Simulation summary

According to DFT-r2SCAN, natisite-type Li2O5SiTi (remark: doubtful: it includes the strain energy of another functional's geometry) has a formation energy of -2.97 eV per atom.
At the DFT-r2SCAN level, Cd2Hg2Mg3ZnSe8 [Cm] (remark: doubtful: it includes the strain energy of another functional's geometry) shows a formation energy of -0.90 eV per atom.